Computed values

luzonite Ga3AlAs4 in P-43m, interstitial Pt, an ordered alloy | r2SCAN with HSE06 band edges (remark: a lower state may be missing; spin-orbit coupling matters here, and is left out; less sure for a partly filled d or f shell) | (+/0) CTL above the VBM: 0.24 eV | (+/0) CTL below the CBM: 1.43 eV